DFT results

Formula  Symmetry  Case  Method  Remark  Maximum zone-center phonon frequency (no LO-TO splitting) [cm⁻¹]
LiCoF4  P21/c  -1% strain applied along the [100] axis  MACE-MPA-0 (machine-learned potential)  not the ground state; without LO-TO splitting  521
InGaAsSb  R3m  at a pressure of 6 GPa  PET-OMat-S (machine-learned potential)  without LO-TO splitting  262
Sr3CoIrO6  R-3c  -  CHGNet 0.3.0 (machine-learned potential)  without LO-TO splitting  565
Ca2HfTeO6  C2/m  -  SevenNet-l3i5 (machine-learned potential)  without LO-TO splitting  685